Simulation summary

compound & symmetry & case & theory & remark & result \\
\hline
rhombohedral Ag$_{2}$Cl$_{6}$PbSn & R3 & substitutional Zn on the Ag site (site 2 of 2), x_Zn = 25% & TASK & doubtful & total spin moment m$_{s}$ of the cell 1.012 μB \\
trigonal AlF$_{6}$Fe & P$\bar{3}$1c & neutral Fe antisite on the Al site, 48-atom host supercell & r2SCAN+rVV10 & - & total spin moment m$_{s}$ of the cell 35 μB; max. atomic spin moment m$_{s}$ 4.209 μB \\
zircon-type HfO$_{4}$Si & - & substitutional Rh on the Hf site, on 1 of 8 sublattice sites & TASK & - & total spin moment m$_{s}$ of the cell 0.998 μB; max. atomic spin moment m$_{s}$ 0.663 μB \\
CsNiC2N2Br & I4/mmm & neutral C-on-N antisite, 28-atom cell & r2SCAN+rVV10 & - & total spin moment m$_{s}$ of the cell 3 μB; max. atomic spin moment m$_{s}$ 1.593 μB \\